DFT results

Sr3O2I2 (C2/m) | r2SCAN+rVV10 | heavier-to-lighter carrier mean effective mass ratio: 12.00